Simulation summary

DFT (r2SCAN) run on AgGaO2 [I-42d], -1.2% uniaxial strain along [110] finished: strain energy E_s = 0.477 meV per atom, applied uniaxial stress (σ > 0 for tension) = -0.944 GPa
DFT (r2SCAN) run on strontium cadmium oxide (Sr2CdO3) [Imm2, #44], biaxial ε_∥ = +1.6%, (001) plane finished: strain energy E_s = 4.689 meV per atom, mean in-plane normal stress in the tension-positive convention = 2.926 GPa